Calculated properties

r2SCAN ΔSCF on r2SCAN+rVV10 geometries predicts that a surface Si atom (bonded to 3 Si, and to Al of the adsorbate; 0.2 Å below the adsorbate-free surface's top heavy atom) beside intact adsorbed AlMe2Cl on clean Si(100)-p(2×2) with buckled dimers (surface coverage 0.85 nm⁻²) (remark: its lab check passed, but had no case like this; partly dissociated, with a bond stretched by over 18%; at best metastable, as a reacted form is lower) has a Si 2p3/2 binding energy (referenced to the vacuum level of the adsorbate-free surface, calibrated to one measured line) of 103.92 eV, a ΔEB(Si 2p3/2) relative to the substrate line of -0.33 eV, a Si 2p3/2 core-level shift excluding final-state screening, relative to the same line of the substrate of -0.38 eV and a final-state component of the Si 2p3/2 CLS (referenced to the substrate line) of 0.05 eV.